First-principles data

We ran PBEsol on Y on Al's site in a stack of amorphous Al2O3 between Ru(0001) electrodes (distance to the outermost electrode plane 2.4 Å, interface 1, neighbours: 3 O, 2 Ru, sheet density 10.5×10¹³ cm⁻²) (remark: one site in one model) and found that its Bader electron transfer from the defect to the electrode is 0.07 and its net atomic charge of Y from Bader analysis is 1.93 e. When an O atom (bonded to 2 Si at 1.60 to 1.67 Å with an angle of 140°; 3.3 Å from the defect's centre; 0.4 Å into the amorphous SiO2 from the interface) at a Si dangling bond (backed by three Si, a centre of the Pb family) (charge -1; 0.6 Å into the Si0.75Ge0.25 from the interface) in a stack of SiO2 on strained Si0.75Ge0.25(110) lattice-matched in plane to Si is calculated with PBEsol ΔSCF on HSE06 geometries (remark: atoms' shifts narrowly missed their lab check; one small model of the interface), the defect-induced shift in the O 1s binding energy of the same atom is -0.46 eV, the O 1s ΔBE, initial-state part (with defect minus without, same atom) is -0.47 eV and the final-state (screening) contribution to the O 1s binding energy shift relative to the same atom in the defect-free structure is 0.01 eV. When polar orthorhombic (Pca21) ZrO2 with Mg on 6.25% of the cation sites and W on 6.25% of the cation sites (stress-free, one quasi-random Zr28Mg2W2O64 cell, uniform polarization reversal with oxygen crossing the cation planes, through Pbcm) is calculated with LDA (remark: not checked against measurements), the ferroelectric switching barrier is 118.5 meV per formula unit, the reaction energy of polarization switching, E_final − E_initial, without dopant rearrangement is 1.7 meV per formula unit and the c-axis spontaneous polarization, half the polarization change on switching is 67.8 μC/cm2. We ran r2SCAN ΔSCF on r2SCAN+rVV10 geometries on an S atom (in C8H21HfN2S; bonded to H and Hf; accepting an H bond from O) of the adsorbed product of the step O-Hf(NEt2)3* + H2S → O-Hf(NEt2)2(SH)* + HNEt2 (earlier: Hf(NEt2)4 binds at O-H and loses NEt2 as HNEt2) on α-cristobalite SiO2(101) with 4.9 single silanols per nm² (coverage 0.61 per nm²) (remark: its lab check passed, but had no case like this; the product may have lower forms) and found that its S 2p3/2 core ionization energy (relative to the vacuum level of the surface with no adsorbate, calibrated using one experimental peak) is 167.44 eV. When the 11 O atoms (those within 4 Å of the defect) at an O vacancy (charge +2; the missing O was bonded to 2 In and 2 Zn; nearest metals In at 2.3 Å, In at 2.6 Å, Zn at 2.7 Å, Zn at 3.0 Å and Zn at 3.1 Å) in non-crystalline In–Ga–Zn oxide with [In]:[Ga]:[Zn] = 2:1:3 is calculated with r2SCAN (remark: not checked against measurements; a learned potential made the glass; without the cell's charged background, about 0.2 eV higher per unit of positive charge), the average O 1s XPS binding-energy shift (initial-state approximation, referenced to the same atoms without the defect) is 0.24 eV. When outward N diffusion at Rh(100) (5.2 at./nm² of adsorbed N (3 per simulation cell), weakest-bound atom migrating from the deeper (2.15–4.3 Å) to the shallower (≤ 2.15 Å) subsurface region, most stable site in each, others as surface spectators) is calculated with RPBE + harmonic transition-state theory on rescaled rev-vdW-DF2 geometries and vibrations (remark: not checked against measurements), the log₁₀ rate constant (s⁻¹) at 200 °C is 1.6, the log₁₀ rate constant (s⁻¹) at 300 °C is 3.6 and the log₁₀ rate constant (s⁻¹) at 400 °C is 5.0. When the complex formed by a Ga substitutional and a Mn interstitial defect in diamond cubic Si (Fd-3m, cubic) (charge +1, spin 5/2, about C3v symmetry, nucleus: Si with 4 Si at 2.36 to 2.42 Å and 1 Mn at 2.82 Å, 2.82 Å from the atom with the most spin, mean of 3 alike) is calculated with r2SCAN on HSE06 geometries, the Voronoi atomic spin population ρ is 0.038 electrons. We ran r2SCAN on NbN (Fm-3m, cubic) (constant hydrostatic P = 8 GPa, tension ∥ [100], other σij relaxed, σ and ε referenced to the state under P alone) (remark: in r2SCAN the structure is unstable, or nearly so, even before it's strained) and found that its ΔV/V0 at 15% tensile strain is 9.5 % and its ΔV/V0 at 17.5% tensile strain is 11.1 %. We ran r2SCAN with a full core hole on an O atom (of a hydroxyl; neighbours Zn at 2.02 Å (which has 4 O), In at 2.16 Å (5 O), In at 2.34 Å (6 O); H at 1.010 Å; 1.01 Å from the defect) at interstitial H (charge +1; as a hydroxyl; nearest metals Zn at 2.4 Å, Zn at 2.6 Å, Zn at 2.6 Å, In at 2.7 Å and In at 2.8 Å) in a-In-Zn-O (cation ratio In:Zn = 1:2) (broadened by 1 eV, energy scale aligned to the experimental peak of ZnO) (remark: such values missed their lab check; a learned potential made the glass) and found that its leading-edge position of the O K-edge XAS at σ_abs = 0.25 Mb is 533.11 eV, its O K-edge XAS centroid (528–548 eV) is 539.66 eV, its X-ray absorption peak energy Ep (O K edge, 1st of 2 peaks) is 535.3 eV and its position of the 2nd of 2 oxygen K-edge absorption peaks is 539.7 eV. When the complex formed by Al-site Li and Al-site Sc in wurtzite AlN (charge -1, spin 1/2, about Cs symmetry, nucleus: Al with 4 N at 1.85 to 1.91 Å, 1.85 Å from the atom with the most spin, mean of 2 alike) is calculated with r2SCAN on HSE06 geometries (remark: the isotropic part lacks core polarization), the isotropic hyperfine parameter a for ²⁷Al is -23.9 MHz and the ²⁷Al anisotropic hyperfine constant b (A∥ = a + 2b) is 0.78 MHz. When the F-43m SiGe host with vanadium incorporated at 1.56% of the germanium lattice positions (3.7×10²⁰ cm⁻³) (non-SOC calculation, ordered alloy host at its undoped r2SCAN lattice constants, periodic neutral impurity array) is calculated with r2SCAN (remark: not checked against measurements), the energy change from undoped to doped crystal for the lowest majority-spin sublevel of the conduction band minimum is 0.036 eV, the spectral weight of the lowest-energy component of the split conduction band edge Ec for majority-spin electrons is 81 %, the doping-induced shift of the second-lowest sublevel of the split conduction band edge (majority spin) is 0.175 eV and the majority-spin spectral weight of the second-lowest split conduction-band-edge level is 9 %. When Bi on Mo's site in free-standing monolayer 2H-MoTe2 is calculated with r2SCAN+rVV10+SOC (remark: such values missed their lab check), the (2-/-) level relative to the valence band maximum is 1.28 eV, the (2-/-) level's depth below the conduction band minimum is -0.25 eV and the position of the -1/-2 defect transition level relative to E_vac is -3.66 eV. We ran rev-vdW-DF2 with HSE06 band edges on Ga-site Cd in 3C-GaP (Δμi = 0 for all elements, relative to the elemental phases) (remark: not checked against measurements) and found that its defect formation enthalpy with the Fermi energy at midgap is 1.02 eV and its most stable charge state with the Fermi level at midgap is -1 e. When the reaction Ir(C2H4)2(acac)(g) + 14 HCOOH(g) → Ir(s) + 23 CO(g) + 29/2 H2(g) + 7 H2O(g) (acac: acetylacetonate) is calculated with rev-vdW-DF2 (remark: this method missed its lab check, putting depositions too far uphill), the reaction energy without zero-point or thermal corrections is 25.22 eV, the reaction Gibbs energy at 200 °C with all gaseous species at partial pressures of 1 bar is 1.19 eV, the reaction Gibbs energy at 300 °C with all gaseous species at partial pressures of 1 bar is -2.93 eV and the reaction Gibbs energy at 400 °C with all gaseous species at partial pressures of 1 bar is -7.07 eV. We ran PW6B95-D3(BJ)//ωB97X-D3(BJ) on the gas-phase protolysis MoO2(CH3O)Cl + CH3OH → MoO2(CH3O)2 + HCl (remark: the same calculation in ωB97M-V missed its lab check on activation energies) and found that its activation enthalpy at 298 K relative to the separated reactants on the singlet surface is 27.0 kJ/mol. We ran PBE0-D3(BJ)/SMD//B3LYP-D4 on the aqueous cleavage of the Si-O bond of SiH(CH3)2-OSiH3 (a cluster model of a silylated oxide or low-k film) by HF with H3O⁺ (direct mechanism with no adduct intermediate, 3 additional explicit waters, preformed etchant complex at 1 mol/L) (remark: this method missed its lab check; the change with temperature is unreliable) and found that its per-bond log10 TST rate (rate in s⁻¹) for 1 M preassociated etchant at T = 80 °C is 0.5. When the reaction Ru(EtCp)2* + O* → Ru(EtCp)* + cyclo[C(CH2CH3)(O)CHCHCHCH]* on Ru(10-15) precovered with 5.9 O per nm² (surface cell area 1.69 nm²) is calculated with harmonic transition-state theory on r2SCAN+rVV10//rev-vdW-DF2 (remark: the same calculation in rev-vdW-DF2 missed its lab check on clean surfaces' barriers; the layer rearranges into a higher form than its reference, and a lower one may exist; an adsorbate's ring lies on the surface, and has nearly left its metal; an adsorbed state may be short-lived; the search may have missed a lower arrangement of the layer; only an estimate, as no saddle converged; may be too fast, as any rise to the separated fragments isn't counted), the log10 of the forward rate constant in site⁻¹ s⁻¹ at 200 °C and unit coverages is -11.6, the log10 of the forward rate constant in site⁻¹ s⁻¹ at 300 °C and unit coverages is -7.0 and the log10 of the forward rate constant in site⁻¹ s⁻¹ at 400 °C and unit coverages is -3.8. We ran HSE06 on the complex formed by C-site B and a Si monovacancy in 4H-SiC (Si_h–C_k site pair, total magnetization 2 μ_B (q = -1) and 1 μ_B (q = -2)) (remark: the same atoms are lower as another defect; such values missed their lab check) and found that its free-to-bound emission linewidth at 0 K (hole capture in charge state -2) is 0.37 eV. We ran G0W0@ωB97X-D3(BJ)//ωB97X-D3(BJ) on gaseous Sc(OMe)3 (name: trimethoxoscandium) (remark: not checked against measurements) and found that its binding energy of occupied level 1 counted down from the HOMO, degenerate levels counted once is 9.7 eV, its binding energy of occupied level 2 counted down from the HOMO, degenerate levels counted once is 10.1 eV, its binding energy of occupied level 3 counted down from the HOMO, degenerate levels counted once is 10.4 eV, its binding energy of occupied level 4 counted down from the HOMO, degenerate levels counted once is 14.6 eV, its binding energy of occupied level 5 counted down from the HOMO, degenerate levels counted once is 15.0 eV and its binding energy of occupied level 6 counted down from the HOMO, degenerate levels counted once is 15.0 eV. When randomly placed In atoms on Si sites in NiSi (Pnma) (3.1 per 100 lattice sites, or 6% of the Si sites) is calculated with PBEsol, the electronic density of states at the Fermi energy, N(EF) is 0.27 states/(eV atom). We ran r2SCAN+rVV10 on the reaction Te-O + NH3 → Te-NH2 + H-O of one molecule with one Te-O bond in amorphous-phase TeO2 (scission of a representative 1.99 Å bond, with 4 O around the attacked tellurium and 2 Te subtending 126° at the leaving oxygen) (remark: not checked against measurements; a learned potential made the glass) and found that its insertion energy of the intact molecule from the gas phase to a site beside the bond in the empty glass is -0.27 eV. When the reaction F* + H* → HF(g) (recombinative desorption) at facing atoms of two dimer rows (Ge-F and Ge-H) on otherwise H-covered Ge(001)-2×1 (2.56 nm² cell) is calculated with HSE06-D3(BJ)//r2SCAN+rVV10 with a ωB97M-V cluster correction (remark: not checked against measurements; a state with two lone dangling bonds may have a lower, spin-polarized form), the reaction energy to the adsorbed products, before desorption is 1.85 eV. When the polar Pca2₁ phase of HfO2 with 12.5 cat.% Ce ((111)-oriented film at -2% epitaxial strain, biaxial, one Hf28Ce4O64 special quasirandom structure, uniform switching in which polar layers become spacers and vice versa) is calculated with r2SCAN+rVV10 (remark: not checked against measurements), the ferroelectric switching barrier is 43.1 meV per formula unit, the reaction energy of polarization switching, E_final − E_initial, without dopant rearrangement is 7.7 meV per formula unit, the c-axis spontaneous polarization, half the polarization change on switching is 51.1 μC/cm2 and the Ps along the film normal is 30.5 μC/cm2. We ran harmonic transition-state theory on r2SCAN+rVV10//rev-vdW-DF2 on the splitting of surface-bound MoO2Br2 into adsorbed MoOBr2 and one oxygen adatom on the silicon-terminated (112) face of tetragonal MoSi2 precovered with 6.5 bromine atoms per square nanometer (surface cell area 1.24 nm²) (remark: the same calculation in rev-vdW-DF2 missed its lab check on clean surfaces' barriers; the surface itself rearranges; it may split as it lands; the layer has a lower arrangement that the search missed; the saddle has no imaginary mode on a rigid slab; may be too fast, as any rise to the separated fragments isn't counted) and found that its log10 of the forward rate constant in s⁻¹ at 200 °C is -0.8, its log10 of the forward rate constant in s⁻¹ at 300 °C is 1.5 and its log10 of the forward rate constant in s⁻¹ at 400 °C is 3.2.